Calculations on a single interstitial Cu atom in a-Hf2Si2O5N2 (charge state +1, averaged over cells) with r2SCAN meta-GGA (remark: a learned potential made the glass) yield a Cu Bader charge, transition-state configuration of migration of 0.66 e, a N↑ − N↓ at the saddle point of migration of 0 μB, a Cu nearest-neighbor distance at the top of the migration barrier of 1.84 Å and a strain energy of the amorphous host at the migration saddle point of 0.89 eV. With r2SCAN-D4//ωB97X-D3(BJ), we obtain for the gas-phase reaction (AlH3)2 → 2 AlH3 (remark: not checked against measurements) a BDE at 0 K of 1.58 eV. Calculations on SrTiO3 perovskite ((111) film clamped to the lattice of SrMoO3, space group Cc, pseudocubic axes a ≤ b ≤ c) with r2SCAN+rVV10 (remark: this method missed its lab check; functionals give different space groups; the cell is polar, so this may be a frozen ferroelectric's response; r2SCAN+rVV10 missed a lab check of how strain shifts anatase's soft mode; omits the quantum motion that keeps real SrTiO3 non-polar) yield a soft TO mode frequency for E ∥ a of 45 cm-1, a soft-mode wavenumber along b of 44 cm-1, a soft phonon frequency for polarization along c of 44 cm-1, a fractional soft-mode contribution to ε_ion along a of 0.14, a soft-mode fraction of the ionic dielectric constant along b of 0.32 and a proportion of the ionic dielectric response along c arising from the soft phonon of 0.33. Calculations on the reaction MoH2Cp2* → MoH2(cyclo[CCHCHCHCH])(Cp)* + H* on Mo(110) precovered with 11.4 NH per nm² (1.75 nm² cell) with harmonic transition-state theory on RPBE//rev-vdW-DF2 (remark: it may split as it lands; the layer rearranges into a higher form than its reference, and a lower one may exist; the barrier may be too low, as DFT didn't follow the whole path; may be too fast, as any rise to the separated fragments isn't counted; the reactant is unbound in this method, so this means little) yield a log10 of the forward rate constant in s⁻¹ at 200 °C of -16.1, a log10 of the forward rate constant in s⁻¹ at 300 °C of -11.1 and a log10 of the forward rate constant in s⁻¹ at 400 °C of -7.6. Calculations on an ordinary Si-O bond in the near-interface region of a-SiO2 on a-InGaZnO4, model 2 (0.8 Å into the amorphous SiO2 from interface 2, total charge 0, reaction: Si-O + H2O → Si-OH + H-O) with r2SCAN+rVV10 (remark: one path at one site in one model; an end point may not be fully relaxed; more than one step, with one saddle converged; not checked against measurements) yield an Ea (forward) of 1.10 eV. With r2SCAN meta-GGA, we obtain for an O vacancy close to the o-Hf0.5Zr0.5O2(100)/a-SiO2 heterointerface (4.5 Å into the orthorhombic Hf0.5Zr0.5O2 from interface 1, at a site bonded to 2 Hf + 1 Zr, Fermi level at the VBM of orthorhombic Hf0.5Zr0.5O2, against O2 molecules) (remark: one site in one model; not checked against measurements) a formation energy of the defect with charge q = +2 of 0.06 eV, a formation energy of the defect with charge q = +1 of 3.28 eV and a formation energy of the defect with charge q = 0 of 6.73 eV. Calculations on an inhibitor layer of isopropanol (bound by iPrOH → C3H7O* + ½ H2) on pristine (100) surface of TiN (surface cell area 1.78 nm², 0.6 molecules nm⁻²) with r2SCAN+rVV10 (remark: its electronic state is in doubt) yield a ⟨d(O–Ti)⟩ for bonds to the surface of 1.83 Å, a mean Bader charge of the largest adsorbed fragment of a molecule of -0.61 e and a change in cell dipole moment relative to the uninhibited surface, positive with the positive end outward of 0.02 e Å. Calculations on the reaction Ru(tmm)(CO)3 → Ru(tmm)(CO)2* + CO (Ru(tmm)(CO)3 = tricarbonyl(trimethylenemethane)ruthenium) at a full inhibitor layer of acetic acid (bound by AcOH + OH* → C2H3O2* + H2O; 3.4 per nm²) on amorphous WO3, OH coverage 4.1 nm⁻² (native WOx model) (supercell area 1.46 nm², p_gas = 10 Pa) with transition-state theory on r2SCAN+rVV10 (remark: not checked against measurements; from a constrained structure, not a true saddle; one patch of a glass that a learned potential made; with estimated vibrations) yield a log10 of net reaction events per site per second at 150 °C, disregarding competing reactions of -12.3, a log10 of net reaction events per site per second at 250 °C, disregarding competing reactions of -10.1 and a log10 of net reaction events per site per second at 350 °C, disregarding competing reactions of -8.6. Calculations on the gas-phase reaction Al(CH2CHCH2)(C2H5)2 → Al(C2H5)2 + CH2CHCH2 with a collision-limit estimate on CCSD(T)//PBE0-D3(BJ) with Lindemann falloff (remark: not checked against measurements; the program warned about an electronic state) yield a decadic logarithm of the maximum rate coefficient in s⁻¹ at 300 °C in 100 Pa of N2 of -6.9. With CCSD(T)//ωB97X-D3(BJ), we obtain for gaseous (CH2SiH2)2 (name: 1,3-disilacyclobutane) a vertical ionization potential of 9.92 eV and an IP_ad of 9.22 eV. With r2SCAN meta-GGA, we obtain for CoSi2 (Fm-3m) (fluorite-type structure, under a constant hydrostatic tension of 2 GPa, in tension along [100], other stresses relaxed, stress and strain counted from the hydrostatic state) (remark: run without spin, though a magnetic state lies lower at the highest stress; past the first instability in r2SCAN) a spacing of the Si-Si neighbours stretched most by the load at 15% strain in tension of 3.065 Å, a spacing of the Si-Si neighbours stretched most by the load at 17.5% strain in tension of 3.132 Å, a spacing of the Si-Si neighbours stretched most by the load at 20% strain in tension of 3.199 Å, a spacing of the Si-Si neighbours stretched most by the load at 22.5% strain in tension of 3.265 Å, a spacing of the Si-Si neighbours stretched most by the load at 25% strain in tension of 3.332 Å and a spacing of the Si-Si neighbours stretched most by the load at 27.5% strain in tension of 3.399 Å. Calculations on an O atom (bonded to 2 Si at 1.61 Å with an angle of 134°; 2.7 Å into the amorphous SiO2 from the interface) in a stack of 1.5% biaxially compressed SiO2/Si(001) with HSE06 ΔSCF (remark: atoms' shifts narrowly missed their lab check; one small model of the interface) yield a ΔBE(O 1s) vs. the amorphous SiO2 interior mean of -0.04 eV. Calculations on a nearest-neighbor Si_{C}–V_{C} pair in 4H-silicon carbide (4H structure, charge state +2, at the carbon site coordinated by 4 silicon atoms at 1.89 Å) with r2SCAN meta-GGA (remark: such values missed their lab check) yield an initial-state C 1s core-level binding-energy shift relative to the perfect crystal (single atom 2.7 Å from the defect center, lower value of the 2 inequivalent sites at that distance) of 0.98 eV, an initial-state C 1s core-level binding energy shift relative to the pristine crystal for an atom 2.7 Å from the defect center (higher value of 2 inequivalent site types at that distance) of 1.07 eV, an initial-state C 1s core-level binding energy shift relative to the pristine crystal for an atom 2.8 Å from the defect center of 1.03 eV, an initial-state C 1s BE shift vs. the perfect crystal (avg. of 2 atoms, 3.4 Å from defect center) of 1.15 eV, an initial-state C 1s BE shift vs. the perfect crystal (avg. of 2 atoms, 4.0 Å from defect center) of 1.10 eV and an initial-state C 1s core-level binding energy shift relative to the pristine crystal for an atom 4.5 Å from the defect center of 0.99 eV. With ωB97M-V//ωB97X-D3(BJ), we obtain for the gas-phase dissociation Fe(C4H6)(CO)3 → Fe(CO)3 + 1,3-C4H6 (ligand: butadiene) (remark: not checked against measurements; the double hybrid and the other functionals disagree) a BDE at 0 K of 2.33 eV. With HSE06 on r2SCAN geometries, we obtain for an O atom (bonded to 4 In; 2.46 Å from the defect) at interstitial H (charge -1; as H on metal; nearest metals In at 1.9 Å, In at 1.9 Å, In at 3.0 Å, In at 3.1 Å and In at 3.4 Å) in amorphous ternary oxide containing indium and zinc in a mole ratio of 2 to 1 (remark: such values missed their lab check; a learned potential made the glass; the structure isn't a minimum in HSE06; usually not the lowest form at this charge) a ¹⁷O C_Q of -2.29 MHz. With HSE06 on r2SCAN geometries, we obtain for an O vacancy (charge +1; the missing O was bonded to 2 In, 1 Ga and 1 Zn; nearest metals Ga at 1.8 Å, Zn at 1.9 Å, In at 2.7 Å, In at 2.7 Å and Zn at 3.3 Å) in amorphous In-Ga-Zn oxide (In:Ga:Zn = 2:1:2) (remark: not checked against measurements; a learned potential made the glass; this form is never the stable one in HSE06) a standard deviation of the complete electron paramagnetic resonance line shape from hyperfine coupling to indium, gallium and hydrogen nuclei of 39.8 mT, a standard deviation of the complete electron paramagnetic resonance line shape from hyperfine coupling to all indium, gallium and hydrogen nuclei but the single largest contributor of 9.7 mT and a participation ratio (PR) of the spin density as a fraction of a roughly 160-atom cell of 0.048. Calculations on the reaction GaH(g) + NH2* → NH(GaH2)* (insertion in a surface bond) at a surface Al atom on otherwise hydrogen-covered AlN(0001) surface (3/4 ML H, with an H-terminated Al neighbour, 1.00 nm² supercell) with transition-state theory on r2SCAN+rVV10 (remark: not checked against measurements; a lower path may exist; the surface rearranged as it relaxed) yield a log10 of the reaction rate per free site in s⁻¹ from the gas at 1 Torr and 1100 °C of 2.5, a log10 of the reaction rate per free site in s⁻¹ from the gas at 1 Torr and 1350 °C of 2.6, a log10 of the reaction rate per free site in s⁻¹ from the gas at 1 Torr and 1600 °C of 2.7, a common logarithm of the rate constant in s⁻¹ for the adsorbed reactant to cross the barrier at 1100 °C of 3.3, a common logarithm of the rate constant in s⁻¹ for the adsorbed reactant to cross the barrier at 1350 °C of 4.9 and a common logarithm of the rate constant in s⁻¹ for the adsorbed reactant to cross the barrier at 1600 °C of 6.1. Calculations on an O vacancy in amorphous In2O3 (180-atom sample no. 2) with HSE06 hybrid DFT (remark: a learned potential made the glass; not checked against measurements; corrected for the glass's own relaxation) yield a long-range migration enthalpy Em from the ground-state site, q = +2 of 0.99 eV. Calculations on the reaction AsH3(g) → AsH2* + H* (dissociative adsorption; AsH2 goes to the Ga atom and H to the Si atom) at the two atoms of one dimer (bare Si and bare Ga) on clean Si(001)-2×1 (2.36 nm² cell) with transition-state theory on RPBE//r2SCAN+rVV10 (remark: r2SCAN+rVV10 missed its lab check on barriers; a lower path may exist; the adsorbed state is at another site) yield a common logarithm of the rate constant in s⁻¹ for the adsorbed reactant to cross the barrier at 400 °C of 7.6, a common logarithm of the rate constant in s⁻¹ for the adsorbed reactant to cross the barrier at 600 °C of 8.9 and a common logarithm of the rate constant in s⁻¹ for the adsorbed reactant to cross the barrier at 800 °C of 9.7. Calculations on the Σ5 (310)[001] symmetric tilt grain boundary in L12 Al3Sc with r2SCAN meta-GGA yield a d_min(Al-Al) of 2.54 Å, a min. Al-Sc interatomic distance, d_min of 2.85 Å and a d_min(Sc-Sc) of 3.39 Å. With PBE0-D3(BJ)//ωB97X-D3(BJ), we obtain for I atom elimination from AsOI upon gas-phase electron capture to leave the AsO⁻ anion (remark: not checked against measurements) a thermodynamic energy threshold E_thr at 0 K of 0.87 eV. With DFT-LDA, we obtain for wurtzite-structure GaN with 8.33% of its cation sites occupied by Lu ((0001) film, εxx = εyy = 0%, single SQS cell (Ga44Lu4N48)) (remark: not checked against measurements) a cell parameter a of 3.195 Å and a lattice parameter c of 5.168 Å. Calculations on HfCl4 adsorbed on a full inhibitor layer of benzenethiol (bound by PhSH + NH2* → C6H5S* + NH3; 3.4 per nm²), less one molecule per cell, on amorphous Si3N4 with 4.3 NH2 and 4.3 NH per 100 Å² of surface (supercell area of 1.16 nm²) with ωB97M-V//r2SCAN+rVV10 (remark: not checked against measurements; one patch of a glass that a learned potential made; the slab has a lower form) yield a molecular E_ads, negative for exothermic adsorption of -1.50 eV. Calculations on a Zn atom (bonded to 4 O; 3.42 Å from the defect) at an O vacancy (charge +2; the missing O was bonded to 1 In and 2 Ga; nearest metals Ga at 2.6 Å, In at 2.7 Å, Ga at 3.1 Å, Ga at 3.3 Å and Zn at 3.4 Å) in non-crystalline In–Ga–Zn oxide with [In]:[Ga]:[Zn] = 1:4:1 with HSE06 on r2SCAN geometries (remark: such values missed their lab check; a learned potential made the glass; includes a lasting rearrangement of the glass) yield a C_Q (e²qQ/h) of ⁶⁷Zn of 22.6 MHz.